Computed values

| Formula | Symmetry | Case | Functional | Remark | Work function [eV] |
|---|---|---|---|---|---|
| Sc2Sb2Se3Te3 | - | Pb substituting for Sb (3-fold site) in a sheet, 25% Pb | v2-sregTM | doubtful | 5.2 |
| tetragonal In₄AgZr₅ | P4/mmm, #123 | (110) slab, 8.8 Å film | vdW-DF3-opt1 | - | 4.0 |
| tetragonal Nb₂TaC₃ | P4/nmm, #129 | (100) slab, 9.4 Å film | SG4 | - | 3.7 |
| hexagonal InPt₃ | P6₃/mmc, #194 | (0001) slab, 4.6 Å film | DFT (PBEsol) | - | 5.1 |